Computed values

Experimentally, GaN (P63mc) has an electronic permittivity of 5.5. DFT (PBE) gives rock-salt GaN (Fm-3m) (remark: doubtful) a direction-averaged optical dielectric constant of 8.005. DFT (PBE) predicts that Ca2Cs2BrCl5 (I4/mmm, #139) has a direction-averaged optical dielectric constant of 2.750, a directionally averaged long-wavelength refractive index of 1.658 and a birefringence (n_e − n_o) of 0.007. DFT (PBE) gives TiZrBa2O6 (P4mm, #99) a direction-averaged optical dielectric constant of 5.247, a directionally averaged long-wavelength refractive index of 2.291 and a birefringence (n_e − n_o) of -0.099. DFT (PBE) gives LiO4Cl (Cmcm, #63) a direction-averaged optical dielectric constant of 2.284 and a directionally averaged long-wavelength refractive index of 1.511. DFT (PBEsol) gives Al2Ga2SbAs3 (Fmm2, #42) (remark: doubtful) a direction-averaged optical dielectric constant of 13.62. DFT (PBE) predicts that ordered In0.5Al0.5N (Pmn2_1, #31) (remark: doubtful) has a direction-averaged optical dielectric constant of 6.355 and a directionally averaged long-wavelength refractive index of 2.521. r2SCAN+D3(BJ)-ATM predicts that Ga2AlLi3S6 (C2, #5) has a direction-averaged optical dielectric constant of 5.050. DFT (PBEsol) gives Rb3Cs3Cl3I2Br (Cmm2, #35) a direction-averaged optical dielectric constant of 3.123. DFT (PBEsol) gives CdLi2SiO4 (Pmm2, #25) a direction-averaged optical dielectric constant of 4.079 and a directionally averaged long-wavelength refractive index of 2.020. DFT (PBE) predicts that ordered K1.5Na0.5Se (P-4m2, #115) has a direction-averaged optical dielectric constant of 3.474. DFT (PBEsol) predicts that TaScO4 (I-4m2, #119) has a direction-averaged optical dielectric constant of 4.803, a directionally averaged long-wavelength refractive index of 2.192 and a birefringence (n_e − n_o) of -0.087. r2SCAN meta-GGA gives SrTe2O6 (Cmcm, #63) a direction-averaged optical dielectric constant of 4.108 and a directionally averaged long-wavelength refractive index of 2.027.